Calculated properties

When PbAs2O6 in P-31m (at the lattice parameters of PbV2O6) is calculated with r²SCAN, the calculated band gap is 2.31 eV.